Relaxed structures from a DFT study of interstitial O near the interface of SiO2 on Si0.5Ge0.5(001) strained to Si

They can include metastable forms and reference structures, such as a clean host or a free molecule. Learned potentials proposed many of the starting structures, and made any amorphous part.

A periodic cell (Ge44H6O70Si89, charge -2), relaxed in r2SCAN:
209
Lattice="10.8886 0 0 0 10.8886 0 0.5626 0.159 30.5215" pbc="T T T"
O 2.866 8.166 0.124
O 8.38 2.674 0.256
Si 4.406 4.15 0.637
Si 1.694 7.095 0.591
Si 3.937 9.329 0.622
Si 1.315 1.263 0.707
Si 9.148 9.111 0.747
Si 7.286 1.55 0.776
Si 7.51 7.358 0.761
Si 9.441 3.792 0.855
Si 2.805 5.4 1.864
Ge 5.626 8.239 1.938
Si 8.314 5.506 2.005
Ge 0.147 8.241 1.969
Si 2.81 10.888 1.992
Ge 5.726 2.807 2.058
Si 8.289 10.826 2.119
Ge 0.109 2.647 2.183
Ge 4.215 6.769 3.303
Ge 4.222 1.389 3.36
Si 1.544 4.093 3.399
Ge 9.723 6.798 3.433
Si 1.501 9.565 3.431
Si 7.027 4.167 3.481
Si 6.889 9.558 3.485
Ge 9.63 1.268 3.563
Si 2.888 8.184 4.737
Si 2.899 2.771 4.79
Ge 5.566 5.444 4.838
Si 8.317 8.198 4.798
Si 8.332 2.769 4.857
Ge 0.189 5.407 4.857
Ge 0.161 10.82 4.936
Ge 5.544 10.904 4.872
Ge 1.564 1.396 6.234
Si 4.207 4.086 6.238
Ge 1.589 6.831 6.219
Ge 6.989 6.831 6.23
Si 4.17 9.511 6.217
Ge 6.979 1.399 6.253
Si 9.678 4.071 6.254
Si 9.63 9.487 6.274
Si 2.892 5.432 7.642
Si 8.321 5.409 7.618
Ge 5.592 8.22 7.642
Si 2.855 10.854 7.625
Si 8.313 10.869 7.646
Ge 0.174 2.762 7.673
Ge 5.599 2.777 7.662
Ge 0.165 8.174 7.652
Ge 4.197 1.353 9.014
Ge 9.667 6.76 9.037
Ge 9.665 1.349 9.065
Si 1.558 4.116 9.057
Si 7.01 4.095 9.06
Ge 4.234 6.801 9.071
Si 1.535 9.53 9.054
Si 6.976 9.55 9.057
Si 2.892 2.756 10.418
Si 8.318 8.158 10.402
Ge 5.58 10.893 10.445
Si 8.336 2.755 10.468
Ge 5.648 5.42 10.487
Ge 11.062 5.418 10.489
Si 2.88 8.202 10.455
Ge 11.054 10.85 10.484
Ge 1.597 1.376 11.849
Si 4.226 4.07 11.836
Si 4.217 9.549 11.848
Si 9.62 9.473 11.808
Ge 6.945 1.404 11.869
Si 9.691 4.064 11.886
Ge 1.553 6.835 11.901
Ge 7.045 6.811 11.912
Si 2.945 5.415 13.24
Ge 5.585 8.211 13.244
Si 8.225 10.768 13.155
Ge 11.079 2.715 13.268
Ge 5.574 2.8 13.333
Si 8.408 5.411 13.324
Ge 11.023 8.247 13.284
Si 2.916 10.88 13.279
Ge 9.623 1.183 14.472
Si 1.642 4.052 14.619
Si 7.006 4.137 14.722
Ge 4.185 6.892 14.676
Si 1.579 9.549 14.655
Si 6.952 9.504 14.698
Ge 4.277 1.309 14.773
Ge 9.754 6.794 14.774
Si 8.306 2.555 15.872
Si 11.036 10.877 15.961
Si 3.095 2.892 16.093
Ge 0.359 5.392 16.077
Ge 5.793 5.722 16.096
Si 2.543 7.964 16.053
Si 8.337 8.199 16.093
Ge 5.625 10.783 16.252
O 0.845 1.221 16.703
Si 9.936 3.653 17.026
Si 4.288 4.465 17.29
Si 3.857 9.445 17.268
Si 7.401 1.055 17.45
Si 9.585 9.683 17.356
O 2.499 2.546 17.593
Ge 6.939 7.165 17.765
Si 0.846 2.473 17.924
O 8.51 10.815 17.937
O 3.156 5.422 18.005
H 3.019 10.465 17.972
H 9.261 4.351 18.127
Si 1.525 5.403 18.187
O 5.162 3.741 18.461
O 10.225 8.805 18.613
O 7 1.894 18.808
Si 5.27 8.52 18.845
O 1.049 4.024 18.882
O 1.135 6.761 19.012
O 0.397 1.459 19.149
Si 6.389 3.28 19.375
O 9.533 6.378 19.546
Si 10.687 7.516 19.497
O 7.527 4.425 19.555
Si 7.958 5.995 19.664
O 5.84 9.831 19.71
O 4.759 7.48 20.043
Si 10.879 1.276 20.666
O 5.776 3.03 20.844
O 9.268 1.145 20.955
O 11.025 8.091 20.982
O 7.67 6.378 21.247
Si 5.573 10.377 21.207
O 0.633 10.754 21.198
O 4.566 0.745 21.33
O 0.52 2.533 21.509
O 3.179 2.941 21.524
Si 4.533 7.638 21.633
Si 4.643 2.313 21.722
O 6.977 10.867 21.831
Si 10.885 9.43 21.863
O 1.526 4.94 21.998
O 3.002 7.24 21.986
Si 8.539 0.225 22.069
O 4.891 9.166 22.057
O 9.297 9.682 22.123
Si 1.738 3.321 22.174
O 5.465 6.66 22.522
Si 6.974 6.116 22.674
Si 2.296 6.072 22.845
O 6.972 4.545 23.113
O 5.159 2.54 23.257
O 0.735 9.2 23.287
O 8.704 0.939 23.514
O 3.451 5.259 23.644
O 1.647 2.847 23.721
O 7.669 6.95 23.89
O 1.341 6.729 23.968
Si 6.182 3.496 24.067
H 2.157 3.308 24.391
Si 0.638 8.096 24.45
O 9.996 7.756 24.764
O 7.188 2.555 24.919
Si 8.095 1.217 24.966
O 5.353 4.371 25.158
Si 3.944 5.145 25.159
Si 8.564 7.216 25.203
O 7.212 10.813 25.443
O 4.085 6.604 25.824
O 1.324 8.656 25.791
O 2.788 4.25 25.873
O 9.342 1.481 25.97
O 8.727 5.814 26.021
O 7.94 8.354 26.189
O 5.433 8.877 26.241
Si 6.896 9.569 26.434
H 2.833 10.609 26.358
O 0.783 2.704 26.692
Si 4.553 7.69 26.925
Si 2.138 9.452 26.931
Si 10.165 2.247 27.123
Si 2.064 3.576 27.144
O 9.366 3.618 27.489
Si 8.986 5.199 27.493
O 3.239 8.406 27.55
O 3.155 2.619 27.855
O 5.312 4.181 27.921
O 6.952 10.184 27.941
O 5.421 6.866 28.032
O 1.66 4.778 28.135
O 1.108 9.978 28.067
O 5.427 1.474 28.243
O 10.214 6.038 28.177
O 10.329 1.18 28.34
O 7.624 5.38 28.341
Si 4.609 2.84 28.523
Si 6.038 5.476 28.602
Si 6.185 0.247 29.002
Si 0.596 5.549 29.069
Si 11.018 10.785 29.07
O 9.92 9.757 29.685
O 1.404 6.752 29.785
H 7.779 7.286 29.85
O 5.104 10.232 29.806
O 7.261 0.929 29.986
O 4.468 3.135 30.109
O 10.905 4.492 30.129
H 2.457 2.323 30.233
O 5.767 5.402 30.204
O 0.939 0.383 30.373

A periodic cell (Ge44H6O70Si89, charge +1, net moment 1 μB), relaxed in r2SCAN:
209
Lattice="10.8886 0 0 0 10.8886 0 0.5626 0.159 30.5215" pbc="T T T"
O 2.857 8.17 0.131
O 8.38 2.676 0.25
Si 4.388 4.146 0.618
Si 1.684 7.093 0.562
Si 3.938 9.327 0.603
Si 1.315 1.242 0.686
Si 7.286 1.547 0.746
Si 7.494 7.352 0.74
Si 9.136 9.105 0.723
Si 9.451 3.792 0.824
Si 2.793 5.402 1.859
Ge 5.619 8.233 1.93
Ge 5.719 2.805 2.038
Si 8.31 5.505 1.985
Ge 0.133 8.24 1.952
Si 2.817 10.892 1.986
Si 8.285 10.825 2.106
Ge 0.112 2.641 2.162
Ge 4.218 1.4 3.345
Ge 4.202 6.774 3.286
Si 1.53 4.094 3.381
Ge 9.71 6.804 3.413
Si 1.49 9.566 3.404
Ge 9.623 1.277 3.538
Si 7.017 4.169 3.452
Si 6.878 9.561 3.465
Si 2.875 8.189 4.732
Si 2.887 2.778 4.785
Si 8.319 2.777 4.845
Ge 0.171 5.411 4.841
Ge 5.557 5.45 4.822
Si 8.305 8.204 4.79
Ge 0.148 10.822 4.92
Ge 5.534 10.911 4.858
Ge 1.543 1.399 6.214
Ge 6.962 1.407 6.231
Si 4.195 4.102 6.222
Si 9.662 4.085 6.236
Ge 1.567 6.831 6.198
Ge 6.971 6.838 6.212
Si 4.155 9.527 6.199
Si 9.613 9.503 6.259
Si 2.871 5.444 7.64
Si 8.304 5.423 7.615
Ge 0.152 8.184 7.638
Ge 5.572 8.232 7.628
Si 2.84 10.867 7.622
Si 8.291 10.888 7.641
Ge 0.154 2.77 7.66
Ge 5.586 2.789 7.651
Ge 4.176 1.378 8.998
Si 1.54 4.113 9.045
Si 6.987 4.113 9.048
Ge 9.651 6.783 9.02
Si 1.513 9.544 9.039
Si 6.946 9.569 9.039
Ge 9.633 1.38 9.053
Ge 4.201 6.833 9.053
Si 2.88 2.768 10.433
Si 8.3 8.188 10.383
Ge 5.544 10.912 10.441
Si 8.304 2.778 10.481
Ge 5.608 5.444 10.464
Ge 11.039 5.422 10.471
Si 2.854 8.228 10.467
Ge 11.031 10.878 10.463
Ge 1.568 1.382 11.845
Si 4.208 4.103 11.837
Si 9.596 9.517 11.782
Ge 6.891 1.429 11.864
Si 9.669 4.093 11.885
Ge 1.535 6.823 11.88
Ge 7.006 6.842 11.856
Si 4.173 9.595 11.862
Si 8.19 10.802 13.139
Ge 10.972 8.225 13.226
Ge 5.589 8.261 13.212
Ge 11.075 2.74 13.27
Si 2.918 5.424 13.264
Si 8.346 5.456 13.281
Si 2.878 10.927 13.332
Ge 5.529 2.827 13.354
Ge 9.586 1.23 14.44
Ge 4.273 6.865 14.633
Si 1.474 9.538 14.616
Si 1.629 4.057 14.663
Si 6.992 4.175 14.697
Ge 9.652 6.855 14.719
Si 6.93 9.545 14.685
Ge 4.184 1.42 14.84
Si 8.347 2.654 15.857
Si 10.898 10.812 15.908
Ge 0.299 5.477 15.981
Si 2.824 8.204 15.973
Ge 5.819 5.718 16.132
Si 8.275 8.247 16.121
Ge 5.645 10.909 16.181
Si 3.028 2.982 16.289
O 0.78 1.203 16.58
Si 9.759 4.012 17.084
Si 7.339 1.21 17.412
Si 4.245 4.617 17.397
Si 1.839 6.62 17.391
Si 4.007 9.627 17.36
Si 9.445 9.773 17.418
H 8.806 4.923 17.727
O 2.356 2.596 17.787
Ge 6.959 7.163 17.819
O 3.059 5.649 17.902
O 8.434 10.98 17.924
Si 0.867 1.985 17.985
H 3.068 10.59 18.009
O 10.638 3.141 18.169
O 6.828 2.074 18.69
O 5.059 4.062 18.694
O 1.109 7.242 18.7
O 9.986 8.976 18.748
Si 5.331 8.545 18.911
O 0.606 0.942 19.177
Si 6.343 3.425 19.442
O 9.637 6.422 19.532
Si 10.662 7.687 19.49
O 7.584 4.465 19.589
Si 8.06 6.024 19.73
O 5.948 9.819 19.759
O 4.698 7.522 20.032
Si 11.034 1.111 20.725
O 5.851 3.037 20.908
O 9.422 1.022 20.97
O 11.112 8.133 20.975
O 0.691 2.541 21.204
O 7.799 6.39 21.304
Si 5.684 10.343 21.278
O 4.695 0.722 21.373
O 0.805 10.726 21.48
O 3.276 2.888 21.56
Si 4.552 7.619 21.652
Si 4.74 2.283 21.795
O 1.626 4.909 21.913
O 7.108 10.795 21.863
O 3.032 7.23 22.041
Si 11.005 9.364 22.022
Si 8.66 0.173 22.139
Si 1.801 3.291 22.1
O 4.978 9.124 22.089
O 9.422 9.638 22.268
O 5.507 6.577 22.42
Si 7.017 6.092 22.7
Si 2.361 6 22.853
O 7.037 4.524 23.131
O 5.254 2.5 23.317
O 0.849 9.024 23.409
O 8.78 0.978 23.528
O 1.527 2.793 23.61
O 3.53 5.178 23.614
O 7.609 6.957 23.936
O 1.382 6.551 24.009
Si 6.263 3.485 24.119
H 2.001 3.198 24.343
Si 0.665 7.894 24.542
O 10.004 7.568 24.726
Si 8.151 1.199 24.991
O 7.274 2.558 24.972
O 5.411 4.362 25.184
Si 3.98 5.098 25.154
Si 8.55 7.163 25.233
O 7.251 10.789 25.409
O 2.812 4.193 25.834
O 4.088 6.569 25.806
O 1.271 8.4 25.939
O 9.386 1.41 26.014
O 8.646 5.76 26.056
O 8.017 8.359 26.2
O 5.491 8.825 26.186
H 2.72 10.471 26.205
Si 6.933 9.549 26.409
O 0.8 2.691 26.663
Si 4.599 7.658 26.89
Si 2.129 9.343 26.934
Si 10.203 2.217 27.139
Si 2.079 3.559 27.121
O 9.386 3.576 27.507
Si 8.977 5.149 27.514
O 3.314 8.396 27.551
O 3.151 2.602 27.859
O 5.31 4.163 27.929
O 6.951 10.175 27.914
O 5.48 6.84 27.993
O 1.673 4.773 28.101
O 1.16 9.932 28.097
O 5.428 1.464 28.247
O 10.21 6.013 28.161
O 10.407 1.173 28.372
O 7.643 5.308 28.414
Si 4.603 2.824 28.521
Si 6.051 5.452 28.602
Si 6.193 0.234 28.978
Si 0.607 5.538 29.033
Si 11.056 10.748 29.074
O 9.926 9.736 29.671
O 1.409 6.745 29.761
H 7.754 7.281 29.833
O 5.122 10.22 29.803
O 7.274 0.909 29.971
O 4.449 3.121 30.114
O 10.931 4.491 30.12
H 2.427 2.291 30.188
O 5.735 5.41 30.204
O 0.949 0.311 30.417

A periodic cell (Ge44H6O70Si89, charge -1, net moment 1 μB), relaxed in r2SCAN:
209
Lattice="10.8886 0 0 0 10.8886 0 0.5626 0.159 30.5215" pbc="T T T"
O 2.867 8.161 0.13
O 8.381 2.669 0.259
Si 4.406 4.145 0.638
Si 1.694 7.089 0.591
Si 3.937 9.324 0.623
Si 1.313 1.252 0.71
Si 9.143 9.104 0.745
Si 7.285 1.545 0.774
Si 7.506 7.35 0.759
Si 9.444 3.786 0.853
Si 2.804 5.394 1.865
Ge 5.624 8.232 1.937
Si 8.312 5.498 2.002
Ge 0.143 8.235 1.966
Si 2.809 10.88 1.996
Ge 5.724 2.8 2.057
Si 8.286 10.819 2.118
Ge 0.108 2.64 2.183
Ge 4.211 6.763 3.301
Ge 4.221 1.383 3.357
Si 1.542 4.086 3.397
Ge 9.72 6.791 3.429
Si 1.495 9.556 3.431
Si 7.025 4.16 3.479
Si 6.885 9.55 3.482
Ge 9.627 1.261 3.56
Si 2.882 8.174 4.736
Si 2.895 2.763 4.786
Ge 5.561 5.435 4.834
Si 8.313 8.19 4.794
Si 8.327 2.76 4.853
Ge 0.182 5.398 4.851
Ge 0.154 10.811 4.933
Ge 5.538 10.895 4.868
Ge 1.558 1.387 6.227
Ge 6.972 1.389 6.247
Si 4.202 4.077 6.234
Si 9.672 4.063 6.248
Ge 1.581 6.817 6.214
Ge 6.983 6.822 6.223
Si 4.163 9.504 6.212
Si 9.622 9.48 6.27
Si 2.883 5.419 7.637
Si 8.312 5.4 7.611
Ge 0.157 8.164 7.643
Ge 5.585 8.211 7.631
Si 2.847 10.845 7.618
Si 8.303 10.86 7.641
Ge 0.168 2.752 7.663
Ge 5.593 2.766 7.655
Ge 4.189 1.342 9.005
Ge 9.66 6.753 9.027
Si 1.525 9.521 9.044
Si 6.963 9.54 9.049
Ge 9.655 1.344 9.055
Si 1.55 4.099 9.052
Si 7.002 4.085 9.051
Ge 4.225 6.794 9.057
Si 2.885 2.737 10.414
Si 8.308 8.15 10.388
Si 2.871 8.193 10.441
Ge 5.569 10.885 10.441
Si 8.328 2.747 10.459
Ge 5.634 5.41 10.47
Ge 11.049 5.403 10.475
Ge 11.041 10.84 10.471
Ge 1.578 1.361 11.843
Si 4.221 4.055 11.822
Si 4.199 9.539 11.839
Si 9.602 9.472 11.794
Ge 6.938 1.396 11.86
Si 9.681 4.055 11.878
Ge 1.545 6.821 11.878
Ge 7.038 6.795 11.889
Si 2.917 5.385 13.216
Ge 5.598 8.218 13.217
Ge 10.987 8.21 13.249
Si 8.217 10.766 13.154
Ge 11.068 2.707 13.261
Ge 5.571 2.793 13.322
Si 8.392 5.402 13.31
Si 2.909 10.877 13.276
Ge 9.609 1.187 14.473
Si 1.627 4.039 14.617
Ge 4.255 6.799 14.615
Si 1.484 9.567 14.61
Si 7.006 4.125 14.715
Si 6.944 9.497 14.696
Ge 4.258 1.321 14.763
Ge 9.722 6.79 14.763
Si 8.307 2.561 15.878
Si 2.77 8.133 15.879
Si 11.004 10.894 15.983
Si 3.093 2.901 16.097
Ge 0.345 5.399 16.051
Ge 5.825 5.7 16.117
Si 8.329 8.207 16.096
Ge 5.626 10.81 16.224
O 0.86 1.221 16.705
Si 9.947 3.665 17.036
Si 4.282 4.478 17.293
Si 3.911 9.505 17.342
Si 9.558 9.698 17.369
Si 7.382 1.075 17.455
O 2.51 2.55 17.602
Ge 6.955 7.165 17.776
Si 0.858 2.48 17.927
O 3.145 5.479 17.942
O 8.479 10.827 17.942
H 2.986 10.486 17.98
H 9.273 4.361 18.136
Si 1.52 5.437 18.162
O 5.127 3.782 18.498
O 10.199 8.822 18.617
O 6.96 1.917 18.796
O 1.057 4.059 18.854
O 1.132 6.815 18.949
Si 5.308 8.516 18.889
O 0.387 1.481 19.148
Si 6.369 3.303 19.389
O 7.526 4.433 19.537
O 9.545 6.382 19.546
Si 10.684 7.537 19.496
Si 7.972 5.995 19.682
O 5.871 9.834 19.731
O 4.773 7.481 20.061
Si 10.885 1.291 20.675
O 5.783 3.046 20.861
O 9.274 1.158 20.965
O 11.045 8.106 20.971
Si 5.59 10.388 21.231
O 0.644 10.766 21.191
O 4.582 0.755 21.327
O 7.68 6.37 21.256
O 0.533 2.554 21.499
O 3.186 2.946 21.528
Si 4.649 2.321 21.739
Si 4.544 7.643 21.659
Si 10.9 9.441 21.864
O 6.991 10.878 21.85
O 1.54 4.949 22.003
O 3.014 7.243 21.995
Si 8.555 0.234 22.086
O 4.9 9.174 22.066
O 9.311 9.689 22.113
Si 1.748 3.331 22.185
O 5.483 6.667 22.536
Si 6.989 6.114 22.693
Si 2.306 6.077 22.861
O 6.98 4.543 23.122
O 5.166 2.541 23.269
O 0.749 9.205 23.283
O 8.727 0.938 23.53
O 1.649 2.845 23.724
O 3.462 5.262 23.654
O 7.694 6.952 23.894
O 1.348 6.738 23.976
Si 6.192 3.495 24.083
H 2.152 3.297 24.407
Si 0.651 8.11 24.458
O 10.009 7.774 24.775
O 7.197 2.55 24.926
Si 8.102 1.21 24.98
O 5.362 4.373 25.168
Si 3.948 5.14 25.174
Si 8.581 7.22 25.215
O 7.213 10.805 25.439
O 4.079 6.597 25.841
O 1.347 8.678 25.787
O 2.793 4.234 25.872
O 9.34 1.469 25.993
O 8.744 5.816 26.025
O 7.945 8.353 26.198
O 5.436 8.867 26.24
Si 6.896 9.564 26.437
H 2.849 10.627 26.387
O 0.783 2.697 26.692
Si 4.554 7.688 26.935
Si 2.15 9.464 26.944
Si 10.168 2.244 27.136
Si 2.062 3.57 27.147
O 9.371 3.617 27.497
Si 8.989 5.197 27.499
O 3.244 8.411 27.561
O 3.149 2.615 27.866
O 5.303 4.181 27.928
O 6.948 10.183 27.941
O 5.422 6.867 28.043
O 1.656 4.778 28.128
O 1.109 9.977 28.075
O 5.425 1.473 28.247
O 10.208 6.039 28.194
O 7.62 5.375 28.338
O 10.337 1.185 28.36
Si 4.605 2.837 28.528
Si 6.037 5.474 28.606
Si 6.182 0.246 29.002
Si 0.597 5.545 29.071
Si 11.017 10.781 29.078
O 9.916 9.751 29.687
O 1.408 6.745 29.788
H 7.773 7.277 29.849
O 5.104 10.231 29.811
O 7.26 0.924 29.988
O 4.465 3.129 30.116
O 10.916 4.484 30.135
H 2.456 2.306 30.233
O 5.771 5.396 30.211
O 0.934 0.365 30.392

A periodic cell (Ge44H6O70Si89, charge -2), relaxed in r2SCAN:
209
Lattice="10.8886 0 0 0 10.8886 0 0.5626 0.159 30.5215" pbc="T T T"
O 2.876 8.167 0.12
O 8.394 2.675 0.244
Si 4.401 4.16 0.628
Si 1.701 7.095 0.581
Si 3.95 9.328 0.618
Si 1.324 1.262 0.701
Si 9.152 9.115 0.738
Si 7.294 1.554 0.759
Si 9.456 3.794 0.841
Si 7.513 7.362 0.755
Si 2.807 5.406 1.867
Ge 5.632 8.239 1.941
Ge 5.731 2.813 2.041
Si 8.323 5.508 1.994
Ge 0.151 8.243 1.958
Si 2.821 10.891 1.987
Si 8.291 10.831 2.111
Ge 0.118 2.649 2.178
Ge 4.219 6.773 3.307
Ge 4.229 1.398 3.354
Si 1.546 4.096 3.402
Ge 9.726 6.804 3.428
Si 1.506 9.567 3.423
Si 7.033 4.17 3.472
Si 6.893 9.565 3.484
Ge 9.633 1.273 3.558
Si 2.891 8.19 4.739
Si 2.904 2.775 4.793
Ge 5.572 5.445 4.837
Si 8.321 8.204 4.799
Si 8.336 2.775 4.856
Ge 0.187 5.414 4.856
Ge 0.164 10.82 4.93
Ge 5.548 10.912 4.872
Ge 1.568 1.392 6.232
Si 4.212 4.092 6.245
Ge 1.588 6.837 6.218
Ge 6.992 6.836 6.231
Si 4.172 9.52 6.221
Ge 6.98 1.408 6.255
Si 9.68 4.079 6.26
Si 9.632 9.494 6.279
Si 2.889 5.44 7.644
Si 8.32 5.418 7.63
Ge 5.593 8.226 7.642
Si 2.859 10.861 7.638
Ge 0.181 2.76 7.669
Ge 5.603 2.784 7.673
Ge 0.168 8.181 7.657
Si 8.312 10.878 7.651
Ge 4.2 1.363 9.03
Ge 9.669 6.773 9.046
Ge 9.659 1.365 9.07
Si 1.571 4.101 9.058
Si 7.006 4.11 9.078
Ge 4.223 6.817 9.072
Si 1.533 9.538 9.067
Si 6.971 9.559 9.062
Si 8.319 8.18 10.412
Si 2.913 2.767 10.453
Si 8.335 2.767 10.486
Ge 5.623 5.434 10.494
Ge 11.058 5.391 10.47
Si 2.876 8.212 10.476
Ge 5.578 10.898 10.463
Ge 11.053 10.871 10.489
Si 9.616 9.508 11.819
Ge 1.594 1.389 11.867
Ge 6.944 1.413 11.886
Si 4.249 4.076 11.893
Si 9.696 4.072 11.909
Ge 1.564 6.776 11.877
Ge 7.024 6.829 11.899
Si 4.201 9.574 11.878
Ge 11.004 8.176 13.204
Si 8.247 10.823 13.196
Ge 11.089 2.724 13.303
Si 2.936 5.401 13.296
Si 8.358 5.413 13.306
Ge 5.59 8.236 13.25
Si 2.893 10.905 13.323
Ge 5.63 2.822 13.394
Ge 9.589 1.283 14.554
Si 1.553 9.43 14.573
Si 1.602 4.071 14.715
Ge 9.661 6.83 14.721
Ge 4.223 6.888 14.683
Si 6.926 9.568 14.697
Ge 4.246 1.393 14.808
Si 7.128 4.099 14.816
Si 10.962 10.704 15.813
Si 8.612 2.785 16.126
Ge 11.123 5.46 16.051
Ge 5.834 5.694 16.088
Si 2.624 8.003 16.064
Si 8.287 8.248 16.087
Si 3.097 2.957 16.228
Ge 5.648 10.898 16.24
O 1.079 0.889 16.52
Si 3.912 9.523 17.249
Si 7.427 1.221 17.386
Si 4.284 4.588 17.372
Si 9.498 9.749 17.366
O 2.514 2.417 17.706
Si 10.522 3.816 17.698
Si 0.948 1.927 17.753
Ge 6.935 7.181 17.753
Si 1.577 5.917 17.946
O 8.477 10.93 17.903
O 3.198 5.644 18.009
H 3.062 10.486 18.011
O 5.091 3.908 18.617
H 9.492 3.737 18.744
O 0.872 4.618 18.651
O 10.069 8.981 18.716
O 6.919 1.987 18.761
Si 5.287 8.549 18.82
O 1.181 7.208 18.879
O 0.518 1.041 19.065
Si 6.395 3.377 19.385
O 7.562 4.504 19.478
O 9.593 6.463 19.491
Si 10.668 7.69 19.499
Si 8.017 6.063 19.643
O 5.886 9.847 19.682
O 4.756 7.526 20.023
Si 11.004 1.179 20.611
O 9.398 1.12 20.931
O 5.905 3.088 20.895
O 11.002 8.149 21.027
O 0.695 2.572 21.164
O 7.754 6.381 21.248
Si 5.651 10.399 21.178
O 4.669 0.787 21.315
O 0.756 10.769 21.361
O 3.297 2.988 21.495
Si 4.572 7.677 21.617
Si 4.75 2.349 21.727
O 7.076 10.864 21.769
O 1.609 4.97 21.885
Si 1.807 3.348 22.019
O 3.045 7.289 22.008
O 4.962 9.198 22.043
Si 10.952 9.445 21.976
Si 8.614 0.273 22.074
O 9.385 9.754 22.276
O 5.51 6.67 22.469
Si 7.017 6.133 22.662
Si 2.346 6.071 22.802
O 7.014 4.573 23.139
O 5.224 2.55 23.278
O 0.818 9.15 23.375
O 8.682 1.084 23.474
O 1.561 2.84 23.541
O 3.495 5.248 23.601
O 1.364 6.653 23.946
O 7.677 6.982 23.888
Si 6.22 3.529 24.097
H 2.034 3.268 24.261
Si 0.678 8.004 24.492
O 10.029 7.676 24.76
Si 8.105 1.256 24.958
O 7.206 2.601 24.988
Si 3.943 5.15 25.133
O 5.365 4.403 25.166
Si 8.573 7.212 25.206
O 7.238 10.825 25.394
O 2.778 4.241 25.817
O 4.06 6.611 25.807
O 1.338 8.502 25.87
O 9.364 1.467 25.959
O 8.688 5.812 26.036
O 7.991 8.387 26.174
O 5.474 8.86 26.187
H 2.776 10.553 26.271
Si 6.921 9.585 26.396
O 0.797 2.699 26.65
Si 4.588 7.689 26.894
Si 2.149 9.405 26.934
Si 10.188 2.24 27.107
Si 2.071 3.581 27.105
O 9.388 3.61 27.475
Si 8.99 5.187 27.497
O 3.309 8.432 27.56
O 3.16 2.632 27.827
O 5.323 4.177 27.913
O 6.949 10.207 27.9
O 5.47 6.857 27.982
O 1.659 4.782 28.094
O 1.137 9.96 28.073
O 5.416 1.473 28.246
O 10.218 6.035 28.168
O 10.367 1.175 28.324
O 7.642 5.345 28.372
Si 4.606 2.845 28.515
Si 6.052 5.47 28.593
Si 6.193 0.25 28.988
Si 0.608 5.547 29.05
Si 11.039 10.776 29.064
O 9.929 9.758 29.674
O 1.425 6.745 29.767
H 7.772 7.297 29.844
O 5.132 10.221 29.802
O 7.278 0.934 29.962
O 4.455 3.15 30.099
O 10.925 4.489 30.115
H 2.455 2.316 30.216
O 5.747 5.42 30.19
O 0.951 0.372 30.374
